DFT results

Formula & Space group & Case & Method & Substitution energy [eV] \\
\hline
Mo$_3$S$_3$Se$_2$Te & P3m1 & phosphorus-on-tellurium substitution, 1 in 4 & vdW-DF2 & -0.23 \\
InNb$_3$ & P4/mmm & tin-on-indium substitution, 1 in 8 & r2SCAN meta-GGA & -0.24 \\
ilmenite-type zinc metasilicate & R$\bar{3}$ & gallium-on-zinc substitution, 1 in 8 & DFT (PBEsol) & 1.74 \\
Pt9In2Bi & P4/mmm & As substituting for Bi, 1 in 4 & PET-OMat-S (machine-learned potential) & 0.08 \\